WC run on pyrochlore V₂Lu₂O₇, FM finished: theoretical energy band gap = 0.00 eV
SCAN run on BaGa2Se4 [Cccm], +1.5% biaxial strain in the (010) plane finished: theoretical energy band gap = 2.17 eV